[DFT (PBEsol)] ordered Zr₀.₅Hf₀.₅Ru [Fm3̄m], cell parameters taken from ZrNbRu₂: electrical resistivity at 300 K = 6.0 μΩ cm
[PET-OMAD-S (machine-learned potential)] TaW₂CN₂ [Amm2] (remark: without LO-TO splitting): maximum zone-center phonon frequency (no LO-TO splitting) = 651 cm-1
[SCAN+rVV10] B3N2P [Imm2], -1.5% biaxial strain in the (100) plane: E(ε) − E(0) = 8.781 meV per atom, half-trace of the in-plane stress tensor (compression negative) = -12.15 GPa
[HSE06 hybrid DFT] magnesium hafnium fluoride (MgHfF₆) [C2/m]: computed E_gap = 9.74 eV
[PET-OMat-S (machine-learned potential)] cadmium beryllium zinc sulfide (CdBeZn₂S₄) [R3m]: Hill-averaged shear modulus G_H = 29.12 GPa, Young's modulus E in the Hill approximation = 76.26 GPa, elastic constant C11 = 104.3 GPa, elastic constant C12 = 43.90 GPa, elastic constant C13 = 41.36 GPa, elastic constant C33 = 142.7 GPa
[r2SCAN meta-GGA] TiNiPtAl intermetallic [F4̄3m]: density = 9.810 g/cm³, average nearest-neighbor distance = 2.624 Å, length of lattice vector a = 6.060 Å, average Ni-site bond length (12 nearest neighbors) = 2.759 Å
[r2SCAN meta-GGA] HfWGe₂Si₂ [P4mm]: phonon-induced electrical resistivity parallel to the basal plane at room temperature = 16.93 μΩ cm, c-axis ρ_e-ph at room temperature = 32.42 μΩ cm, electron-phonon coupling constant λ = 0.444, electron mean free path at room temperature = 9.786 nm
[evGW0@r²SCAN] strontium telluride (SrTe₃) [P4/mbm] (remark: doubtful: the cell's symmetry or starting geometry may have kept it from a lower structure): computed E_gap = 1.43 eV
[HSE06 hybrid DFT] ZrTi5O6 [P-62m]: V/N = 10.5 Å³/atom
[MACE-MPA-0 (machine-learned potential)] Ba2FeTaO6 [Fm-3m] (remark: not the ground state): V/N = 13.9 Å³/atom
[DFT (PBEsol)] silver gallium telluride (AgGaTe₂) [I4̄2d] (remark: doubtful: the gap is so narrow that the bands may be inverted): electron effective mass m* = 0.03 mₑ
[DFT-LDA] indium selenide (In₂Se) [P3̄m1], -1.5% biaxial (112̄0) strain at constant perpendicular cell length (remark: without LO-TO splitting): maximum zone-center phonon frequency (no LO-TO splitting) = 144 cm-1
[DFT (PBEsol)] ScIn [P4/mmm]: V/N = 21.6 Å³/atom
[SCAN+rVV10] ordered Al₁.₅In₀.₅S₃ [Cm], biaxial ε_∥ = +1%, (001) plane: V/N = 25.4 Å³/atom
[r2SCAN meta-GGA] SrGeAs₂O₈ [C2/m]: V/N = 13.1 Å³/atom
[HSE06 hybrid DFT] NbMo₂ intermetallic [Cmcm], 4 GPa: N(E) within ~0.2 eV of E_F = 0.384 states/eV per atom